DFT results

Within DFT (PBEsol), tetragonal Sn2Pb3SeTe4 in I4/mmm, no. 139 is found to have a calculated band gap of 0.00 eV.
tetragonal WNb2 in I4/mmm, no. 139 was studied in hybrid DFT (HSE06), where its calculated band gap equals 0.00 eV.
Within DFT (r2SCAN), the (010) face of orthorhombic CdCaBaAs2 in Cmc21, no. 36 (8.8 Å film) is found to have a calculated band gap of 0.83 eV.
Within r²SCAN50, monoclinic ordered Mg0.5Cd0.125Hg0.125Zn0.25Se in Pm, no. 6 is found to have a calculated band gap of 4.24 eV.
Within hybrid DFT (HSE06), the (100) face of tetragonal ordered Cd0.25Hg0.5Zn0.25S in I-42m, no. 121 (11.5 Å film) is found to have a calculated band gap of 1.73 eV.
rhombohedral AlCu2Co2 in R-3m, no. 166 was studied in hybrid DFT (HSE06), where its calculated band gap equals 0.00 eV.
CaAuPb2 in P4/nmm was studied in HISS, where its calculated band gap equals 0.00 eV.
Within vdW-DF-C09, the (0001) face of trigonal Al2Ti6O in P-3m1, no. 164 (4.6 Å film) is found to have a calculated band gap of 0.00 eV.
Within DFT-LDA, the (010) face of orthorhombic AlCuNi in Cmcm, no. 63 (17.6 Å film) is found to have a calculated band gap of 0.00 eV.
The (10-10) face of trigonal ordered Ba0.5Sr0.5 in P-3m1, no. 164 (14.7 Å film) was studied in DFT (r2SCAN), where its calculated band gap equals 0.00 eV.
Within hybrid DFT (HSE06), the (100) face of tetragonal ordered Ga0.2Al0.8As0.6Sb0.4 in I-4m2, no. 119 (8.3 Å film) is found to have a calculated band gap of 1.39 eV.
Within DFT (PBEsol), orthorhombic AlGa5Co6 in Cmmm, no. 65 is found to have a calculated band gap of 0.00 eV.